Formula; Space group; Case; Theory; Remark; Electron affinity [eV]; experimental value
ScSbSeTe2; R3m; sheet, 1 layer; HSE03; doubtful; 4.00; -
MgCdS2; R-3m; (11-20) surface, 11.4 Å film; r2SCAN; -; 4.03; -
stishovite (silicon(IV) oxide); -; (001) surface plane, slab thickness = 5.4 Å; HSE06@PBE; -; 3.20; SiO2 (amorphous): electron affinity = 0.9 eV (300 K, approximate)
Ge2SSe; Pmc21, #26; 2D form, 1 monolayer; HSE06@PBE; -; 3.08; -